Task: estimate the DFT-LDA result for OsIrSe4 (space group P2/m, #10) (at p = 1 GPa).
Answer: density of states within about 0.2 eV of the Fermi level 0.883 states/eV per atom

Q: What does SCAN give for CoNi2Si6 (space group I4/mmm) (remark: doubtful: it includes the strain energy of another functional's geometry)?
A: The energy of formation is -0.41 eV per atom.